When ordered Sc₀.₄In₀.₂Al₀.₄N (010) (space group Imm2, orthorhombic) (4.4 Å thin film) is calculated with PBEsol, the calculated energy gap is 1.71 eV.